Crystal, System, Theory, Mean density of states in a window of roughly ±0.4 eV centred on E_F [states/eV per atom]
6R-TaS2, "I on the S site (I_S) (site 1 of 4), 25% I", r2SCAN-L, 0.565